DFT results

SOGGA gives the Cu2 P2 Sn1(10-11) surface [P-3m1] (5.9 Å film) a DOS near E_F (about ±0.2 eV) of 0.547 states/eV per atom.

SG4 predicts that the Ca1 Cu1 Ga2 Pt1(100) surface [P4/nmm] (8.5 Å film) (remark: doubtful: the cells may differ in a second way, such as a distortion that only some of them made, so their differences needn't come from the stated change) has a DOS near E_F (about ±0.2 eV) of 0.478 states/eV per atom.

hybrid DFT (HSE06) predicts that the Ag1 La2 Ni2(101) surface [P4/mbm] (8.5 Å film) (remark: doubtful) has a DOS near E_F (about ±0.2 eV) of 0.685 states/eV per atom.

DFT (r2SCAN) gives the Al3 Ru6 Ta1 Ti2(10-10) surface [P-3m1] (7.4 Å film) a DOS near E_F (about ±0.2 eV) of 0.683 states/eV per atom.

optB88-vdW predicts that a (001) film of Au1 Hf2 Pt1 (about 13 Å thick (on the ordered crystal's own axes), with Zr for the outermost Hf) has a DOS near E_F (about ±0.2 eV) of 0.805 states/eV per atom.

HISS predicts that the Cu2 V1(110) surface [I4/mmm] (8.8 Å film) has a DOS near E_F (about ±0.2 eV) of 0.500 states/eV per atom.

DFT-PBEsol predicts that the Heusler VNi2Ga(110) surface (8.1 Å film) has a DOS near E_F (about ±0.2 eV) of 1.004 states/eV per atom.

hybrid DFT (HSE06) gives the Ga1 La1 Rh1(100) surface [P4/nmm] (10.7 Å film) a DOS near E_F (about ±0.2 eV) of 0.636 states/eV per atom.

DFT (LDA) gives the C1 Ta2 Zr1(100) surface [Cmmm] (7.2 Å film) a DOS near E_F (about ±0.2 eV) of 1.008 states/eV per atom.

hybrid DFT (HSE06) gives the Au2 In1 Sb1(110) surface [P4/mmm] (5.6 Å film) (remark: doubtful) a DOS near E_F (about ±0.2 eV) of 0.374 states/eV per atom.

SCAN+rVV10 gives the In2 Te1(100) surface [Cmcm] (6.5 Å film) a DOS near E_F (about ±0.2 eV) of 0.337 states/eV per atom.

HSE06+D3(BJ) predicts that a sheet of Pt1 S4 Se2 Ta2 [C2/m] (2 layers) has a DOS near E_F (about ±0.2 eV) of 0.115 states/eV per atom.